aqueous cleavage of the Si-O bond of SiF3-OAl(OH)3⁻ (a cluster model of a silicate of Al) by water (helped by H3PO4), 3 extra explicit H2O, [etchant] = 1 M, associative pathway
functional: r2SCAN-D4/SMD//B3LYP-D4
remark: this method missed its lab check; the vibrations don't confirm a saddle; includes the metal's uptake of water; the metal may hold too few waters; forms with a further bridge, which can be much lower, were left out
Gibbs energy of the fifth transition state relative to the separated reactants (Si-O breaks, 25 °C): 25.0 kJ/mol

the aqueous cleavage of the Si-N bond of Si(NH2)2F-N(SiH3)2 (a cluster model of silicon nitride) by water (helped by NH3), 3 further explicit waters, etchant at 1 mol/L, associative path
functional: LC-ωPBE-D3(BJ)/SMD//B3LYP-D4
remark: this method missed its lab check
Gibbs energy of the fifth transition state relative to the separated reactants (Si-O forms, 25 °C): 44.6 kJ/mol
Gibbs energy of the fifth intermediate relative to the separated reactants (adduct, 25 °C): -37.5 kJ/mol
Gibbs energy of the sixth intermediate relative to the separated reactants (adduct, 25 °C): 26.0 kJ/mol
Gibbs energy of the seventh transition state relative to the separated reactants (H transfer, 25 °C): 34.1 kJ/mol
Gibbs energy of the seventh intermediate relative to the separated reactants (adduct, 25 °C): 24.9 kJ/mol
Gibbs energy of the eighth transition state relative to the separated reactants (Si-N breaks, 25 °C): 30.6 kJ/mol

Si-O bond breaking by OH⁻(aq) in SiO$_2$ modeled as a Si(OSiH$_3$)F$_2$-OSiH$_3$ cluster, 6 extra explicit H2O, [etchant] = 1 M, associative pathway
functional: ωB97M-V/SMD//B3LYP-D4
remark: this method missed its lab check; in ωB97M-V/SMD it lies below a neighboring minimum, so is no barrier from that side
Gibbs energy of the fifth transition state relative to the separated reactants (Si-O breaks, 25 °C): 0.4 kJ/mol

the aqueous cleavage of the Si-Ge bond of SiF3-Ge(GeH3)3 (a cluster model of SiGe) by OH⁻, 3 further explicit waters, etchant at 1 mol/L, associative path
functional: r2SCAN-D4/SMD//B3LYP-D4
remark: this method missed its lab check; in ωB97M-V/SMD it lies below a neighboring minimum, so is no barrier from that side
Gibbs energy of the fifth transition state relative to the separated reactants (H transfer, 25 °C): -66.0 kJ/mol

aqueous reaction of the OH⁻ ion with GeF$_3$-NHGe(OH)$_3$ (a model cluster for the oxidised surface of germanium nitride) that breaks the Ge–N bond, 3 extra explicit H2O, [etchant] = 1 M, associative pathway
functional: ωB97M-V/C-PCM//B3LYP-D4
remark: this method missed its lab check
Gibbs energy of the fifth transition state relative to the separated reactants (Ge-N breaks, 25 °C): -117.9 kJ/mol
Gibbs energy of the product complex relative to the separated reactants (25 °C): -122.1 kJ/mol